Formula; Space group; Method; Density of states N(E) averaged over approximately EF ± 0.2 eV [states/eV per atom]
Ti6GaN; R-3, #148; LDA; 1.020
Ni2PbGa2; P63/mmc, #194; vdW-DF3-opt1; 0.417